Crystal & System & Theory & Remark & Zinc–oxygen bond length [Å] & d$_{min}$(Zn–F) [Å] & Longest Zn-F bond distance [Å] & r(Zn_surf–N_ads) [Å] \\
\hline
fluorinated wurtzite ZnO(10$\bar{1}$0) with 11.9 F per nm² & surface Zn atom (bonded to O and 2 F, and to N of the adsorbate; 0.2 Å below the adsorbate-free surface's top heavy atom) beside intact adsorbed pyridine, areal coverage of 0.75 per square nanometer & r2SCAN+rVV10 & the surface is metastable, as it has a lower form; a bond of the surface opens & 1.89 & 1.93 & 1.97 & 2.01 \\